Calculated properties

[r²SCAN] NbOsO4 (space group Cmmm), +2% uniaxial strain along [100] (remark: doubtful): unit cell dimension c = 2.830 angstrom
[rVV10] SnPbO3 (space group P4mm) (remark: doubtful): unit cell dimension c = 4.208 angstrom
[r²SCAN] TaTi2C2Si (space group P-6m2), +0.8% uniaxial strain along [11-20]: unit cell dimension c = 17.61 angstrom, crystallographic density D_x = 7.385 g/cm3, mean distance to the closest neighbouring atom = 2.230 angstrom, minimum first-shell distance around Si = 2.655 angstrom, maximum first-shell bond length around silicon = 2.696 angstrom, average transverse strain = -0.221 %
[LDA] Rb3TaO8 (space group I-42m), +1.2% uniaxial strain along [100]: unit cell dimension c = 7.626 angstrom, crystallographic density D_x = 5.097 g/cm3, mean distance to the closest neighbouring atom = 1.834 angstrom, minimum first-shell distance around Rb = 2.708 angstrom, maximum first-shell bond length around rubidium = 3.247 angstrom, average transverse strain = -0.321 % [measured: unstrained Rb3TaO8 (K3CrO8 type, I-42m): a = 7.06, c = 8.07 Å]
[GGA-PBEsol] 2H-SiC (space group P6_3mc), ε_biax = +1.2% in the (10-10) plane: unit cell dimension c = 5.111 angstrom, crystallographic density D_x = 3.151 g/cm3, mean distance to the closest neighbouring atom = 1.889 angstrom, minimum first-shell distance around C = 1.889 angstrom, maximum first-shell bond length around carbon = 1.917 angstrom, relative change in the (10-10) interplanar spacing = -0.382 % [measured: unstrained SiC (2H (wurtzite), P63mc): a = 3.08, c = 5.05 Å; unstrained SiC (2H wurtzite, P63mc): density 3.2 g/cm³ (single crystal, X-ray density, X-ray diffraction)]
[GGA-PBE] Cu3Pt2 (space group R-3m), ε_biax = +2% in the (11-20) plane: unit cell dimension c = 32.94 angstrom, crystallographic density D_x = 13.78 g/cm3, mean distance to the closest neighbouring atom = 2.613 angstrom, minimum first-shell distance around Cu = 2.577 angstrom, maximum first-shell bond length around copper = 2.736 angstrom
[r²SCAN] tetragonal perovskite SnSrO3, ε_biax = -3% in the (100) plane: unit cell dimension c = 7.993 angstrom, crystallographic density D_x = 6.583 g/cm3, mean distance to the closest neighbouring atom = 2.126 angstrom, minimum first-shell distance around Sn = 1.998 angstrom, maximum first-shell bond length around tin = 2.054 angstrom, relative change in the (100) interplanar spacing = 2.405 % [measured: unstrained SnSrO3 (orthorhombic, Pnma): density 6.56 g/cm³ (powder, X-ray density)]
[r²SCAN] Hf2FeNaO6 (space group Amm2) (remark: not the ground state; doubtful): unit cell dimension c = 6.061 angstrom
[GGA-PBE] Nb2LaKO6 (space group P4/mmm), ε_biax = +1% in the (100) plane: unit cell dimension c = 8.122 angstrom, crystallographic density D_x = 5.652 g/cm3, mean distance to the closest neighbouring atom = 2.192 angstrom, minimum first-shell distance around O = 2.021 angstrom, maximum first-shell bond length around oxygen = 2.063 angstrom, relative change in the (100) interplanar spacing = -0.603 %
[GGA-PBE] NbTaC2 (space group P-6m2), +2% strain applied along the [11-20] axis: unit cell dimension c = 4.433 angstrom, crystallographic density D_x = 9.361 g/cm3, mean distance to the closest neighbouring atom = 2.142 angstrom, minimum first-shell distance around Nb = 2.143 angstrom, maximum first-shell bond length around niobium = 2.216 angstrom, average transverse strain = -0.953 %
[GGA-PBEsol] Ru2Ta3 (space group P4/mmm), ε_biax = -1% in the (100) plane: unit cell dimension c = 15.52 angstrom, crystallographic density D_x = 15.56 g/cm3, mean distance to the closest neighbouring atom = 2.736 angstrom, minimum first-shell distance around Ru = 2.714 angstrom, maximum first-shell bond length around ruthenium = 3.248 angstrom, relative change in the (100) interplanar spacing = 1.994 %
[GGA-PBE] W4VSi10 (space group I4/mmm), ε_biax = +2% in the (100) plane: unit cell dimension c = 40.08 angstrom, crystallographic density D_x = 8.510 g/cm3, mean distance to the closest neighbouring atom = 2.616 angstrom, minimum first-shell distance around Si = 2.533 angstrom, maximum first-shell bond length around silicon = 2.735 angstrom, relative change in the (100) interplanar spacing = -1.258 %
[GGA-PBE] SnGeN2 (space group R3m) (remark: doubtful): unit cell dimension c = 24.22 angstrom
[GGA-PBEsol] AlScLa2O6 (space group I4/m), +1% strain applied along the [100] axis: unit cell dimension c = 7.834 angstrom, crystallographic density D_x = 6.214 g/cm3, mean distance to the closest neighbouring atom = 2.030 angstrom, minimum first-shell distance around O = 1.878 angstrom, maximum first-shell bond length around oxygen = 2.079 angstrom, average transverse strain = -0.240 %
[GGA-PBEsol] ScTiBiAlO6 (space group R3), -0.8% biaxial strain in the (0001) plane (remark: doubtful: the cells may differ in a second way, such as a distortion that only some of them made, so their differences needn't come from the stated change): unit cell dimension c = 13.86 angstrom, crystallographic density D_x = 6.162 g/cm3, mean distance to the closest neighbouring atom = 1.989 angstrom, minimum first-shell distance around Bi = 2.298 angstrom, maximum first-shell bond length around bismuth = 2.298 angstrom, relative change in the (0001) interplanar spacing = 2.587 %
[GGA-PBEsol] CoFeCr2O6 (space group R3), ε_biax = -0.5% in the (11-20) plane: unit cell dimension c = 13.39 angstrom, crystallographic density D_x = 5.637 g/cm3, mean distance to the closest neighbouring atom = 1.913 angstrom, minimum first-shell distance around Co = 1.934 angstrom, maximum first-shell bond length around cobalt = 1.985 angstrom, relative change in the (11-20) interplanar spacing = 0.472 %